Simulation summary

We ran LAK on r2SCAN geometries on an O atom (bonded to 2 In and 1 Ga; 2.66 Å from the defect) at an O vacancy (charge +2; the missing O was bonded to 2 In and 1 Ga; nearest metals Ga at 2.1 Å, In at 2.4 Å, In at 2.4 Å, Zn at 2.9 Å and In at 3.5 Å) in a-InGaZnO (In:Ga:Zn = 10:1:1) (remark: such values missed their lab check; a learned potential made the glass) and found that its ¹⁷O NMR quadrupolar coupling parameter C_Q is 4.38 MHz.
When an O atom (bonded to 3 Ga; 2.91 Å from the defect) at an O vacancy (charge +2; the missing O was bonded to 2 Ga and 1 Zn; nearest metals Zn at 1.7 Å, Ga at 2.2 Å, Ga at 2.6 Å, Ga at 3.1 Å and Zn at 3.1 Å) in Ga-Zn-O in the amorphous phase (Ga:Zn at. ratio 2:1) is calculated with r2SCAN (remark: such values missed their lab check; a learned potential made the glass; includes a lasting rearrangement of the glass; the sign means little, as η is near 1), the ¹⁷O NMR quadrupolar coupling parameter C_Q is 5.46 MHz and the quadrupolar asymmetry is 0.93.
When an O atom (bonded to 2 In and 1 Ga; 3.93 Å from the defect) at an O vacancy (charge 0; the missing O was bonded to 2 In and 1 Ga; nearest metals In at 1.3 Å, In at 1.9 Å, Ga at 2.6 Å, Zn at 3.1 Å and In at 3.9 Å) in a-InGaZnO (In:Ga:Zn = 4:1:1) is calculated with HSE06 on r2SCAN geometries (remark: such values missed their lab check; a learned potential made the glass; the sign means little, as η is near 1), the ¹⁷O NMR quadrupolar coupling parameter C_Q is 3.31 MHz.
When an O atom (bonded to 1 In and 2 Ga; 2.70 Å from the defect) at an O vacancy holding two H (charge 0; as two H on metals; the missing O was bonded to 2 Ga and 1 Zn; nearest metals Zn at 1.7 Å, Ga at 1.9 Å, Ga at 2.1 Å, Ga at 3.1 Å and Zn at 3.3 Å) in a-InGaZnO (In:Ga:Zn = 1:2:1) is calculated with LAK on r2SCAN geometries (remark: such values missed their lab check; a learned potential made the glass), the ¹⁷O NMR quadrupolar coupling parameter C_Q is 5.31 MHz.
When an O atom (bonded to 4 Zn; 3.71 Å from the defect) at interstitial H (charge -1; as a hydroxyl; nearest metals Zn at 2.3 Å, Zn at 2.3 Å, Zn at 2.5 Å, Zn at 2.5 Å and In at 2.6 Å) in In-Zn-O in the amorphous phase (In:Zn at. ratio 1:5) is calculated with LAK on r2SCAN geometries (remark: such values missed their lab check; a learned potential made the glass; it may ionize in a larger cell; metals trap two of the electrons, and in HSE06 such forms are almost never as stable as charge +1), the ¹⁷O NMR quadrupolar coupling parameter C_Q is 1.65 MHz.
When an O atom (bonded to 3 In; 2.89 Å from the defect) at an O vacancy (charge +2; the missing O was bonded to 2 In and 1 Ga; nearest metals Ga at 2.1 Å, In at 2.3 Å, In at 2.4 Å, In at 3.4 Å and In at 3.6 Å) in In-Ga-O in the amorphous phase (In:Ga at. ratio 2:1) is calculated with r2SCAN (remark: such values missed their lab check; a learned potential made the glass), the ¹⁷O NMR quadrupolar coupling parameter C_Q is 5.73 MHz and the quadrupolar asymmetry is 0.26.
We ran LAK on r2SCAN geometries on an O atom (bonded to 1 Ga and 2 Zn; 3.37 Å from the defect) at interstitial H (charge -1; as H on metal; nearest metals Zn at 1.6 Å, Zn at 1.9 Å, Ga at 2.5 Å, Zn at 2.6 Å and Ga at 3.0 Å) in a-InGaZnO (In:Ga:Zn = 1:1:2) (remark: such values missed their lab check; a learned potential made the glass; usually not the lowest form at this charge) and found that its ¹⁷O NMR quadrupolar coupling parameter C_Q is 4.77 MHz.
We ran HSE06 on r2SCAN geometries on an O atom (bonded to 2 In and 2 Zn; 3.35 Å from the defect) at an O vacancy (charge +2; the missing O was bonded to 2 In and 2 Zn; nearest metals Zn at 1.9 Å, In at 1.9 Å, Zn at 2.0 Å, In at 2.5 Å and Zn at 3.0 Å) in In-Zn-O in the amorphous phase (In:Zn at. ratio 1:2) (remark: such values missed their lab check; a learned potential made the glass) and found that its ¹⁷O NMR quadrupolar coupling parameter C_Q is 3.37 MHz.
When an O atom (bonded to 1 In and 2 Zn; to 2 In and 2 Zn without the defect; 2.76 Å from the defect) at interstitial H (charge +1; as a hydroxyl; nearest metals Zn at 2.4 Å, In at 2.5 Å, Zn at 2.5 Å, In at 2.6 Å and Zn at 2.7 Å) in amorphous In-Ga-Zn oxide (In:Ga:Zn = 1:1:4) is calculated with LAK on r2SCAN geometries (remark: such values missed their lab check; a learned potential made the glass; includes a lasting rearrangement of the glass), the ¹⁷O NMR quadrupolar coupling parameter C_Q is 2.40 MHz.
When an O atom (bonded to 1 In and 2 Ga at 1.81 to 2.17 Å) in amorphous In-Ga-Zn oxide (In:Ga:Zn = 1:3:2) (defect-free, quenched sample 6) is calculated with r2SCAN with semicore states (remark: such values missed their lab check; a learned potential made the glass), the ¹⁷O NMR quadrupolar coupling parameter C_Q is 4.85 MHz.
We ran HSE06 on r2SCAN geometries on an O atom (bonded to 4 Zn; 3.41 Å from the defect) at an O vacancy (charge +2; the missing O was bonded to 1 Ga and 2 Zn; nearest metals Zn at 1.7 Å, Ga at 2.6 Å, Zn at 3.1 Å, Zn at 3.2 Å and Ga at 3.3 Å) in Ga-Zn-O in the amorphous phase (Ga:Zn at. ratio 1:2) (remark: such values missed their lab check; a learned potential made the glass) and found that its ¹⁷O NMR quadrupolar coupling parameter C_Q is -2.41 MHz.
When an O atom (bonded to 1 In, 1 Ga and 1 Zn; 3.31 Å from the defect) at interstitial H (charge -1; as H on metal; nearest metals Zn at 1.7 Å, In at 2.0 Å, Ga at 3.0 Å, In at 3.3 Å and Zn at 3.4 Å) in a-InGaZnO (In:Ga:Zn = 3:2:1) is calculated with LAK on r2SCAN geometries (remark: such values missed their lab check; a learned potential made the glass; usually not the lowest form at this charge; includes a lasting rearrangement of the glass), the ¹⁷O NMR quadrupolar coupling parameter C_Q is 5.02 MHz.
When an O atom (bonded to 1 In and 2 Ga; 3.43 Å from the defect) at interstitial H (charge -1; as a hydroxyl; nearest metals Ga at 2.6 Å, In at 2.6 Å, In at 2.6 Å, Ga at 3.1 Å and In at 3.2 Å) in amorphous In-Ga oxide (In:Ga = 1:1) is calculated with r2SCAN (remark: such values missed their lab check; a learned potential made the glass; it may ionize in a larger cell; metals trap two of the electrons, and in HSE06 such forms are almost never as stable as charge +1; includes a lasting rearrangement of the glass), the ¹⁷O NMR quadrupolar coupling parameter C_Q is 5.60 MHz and the quadrupolar asymmetry is 0.49.
We ran r2SCAN on an O atom (bonded to 3 In and 1 Ga; 3.17 Å from the defect) at an O vacancy (charge +2; the missing O was bonded to 3 In; nearest metals In at 2.5 Å, In at 2.6 Å, In at 2.9 Å, Ga at 3.1 Å and In at 3.2 Å) in amorphous In-Ga oxide (In:Ga = 3:1) (remark: such values missed their lab check; a learned potential made the glass; includes a lasting rearrangement of the glass) and found that its ¹⁷O NMR quadrupolar coupling parameter C_Q is 2.33 MHz and its quadrupolar asymmetry is 0.65.
When an O atom (bonded to 1 In and 2 Ga; 2.98 Å from the defect) at an O vacancy holding two H (charge 0; as two H on metals; the missing O was bonded to 1 In and 2 Ga; nearest metals Ga at 2.0 Å, In at 2.0 Å, Ga at 2.4 Å, Ga at 3.0 Å and Ga at 3.2 Å) in amorphous In-Ga oxide (In:Ga = 1:5) is calculated with LAK on r2SCAN geometries (remark: such values missed their lab check; a learned potential made the glass), the ¹⁷O NMR quadrupolar coupling parameter C_Q is 4.86 MHz.
We ran r2SCAN with semicore states on an O atom (bonded to 4 In at 2.10 to 2.30 Å) (the lower in coupling of 2 such) in amorphous In2O3 (defect-free, quenched sample 5) (remark: such values missed their lab check; a learned potential made the glass; the sign means little, as η is near 1) and found that its ¹⁷O NMR quadrupolar coupling parameter C_Q is -2.01 MHz.